| Crystal | Space group | Case | Method | Result |
|---|---|---|---|---|
| intermetallic La2TbAg | I4/mmm | - | DFT (PBEsol) | theoretical bandgap 0.00 eV |
| BaSr3O3 (barium strontium oxide) | Imm2 | - | DFT (PBEsol) | volume 27.0 Å3/atom |
| Sr2Ca2As2Se | I4/mmm | at 1 GPa | DFT (r2SCAN) | volume 31.5 Å3/atom |
| intermetallic Zn6Sn | R-3m | - | DFT (r2SCAN) | formation energy per atom 0.14 eV/atom |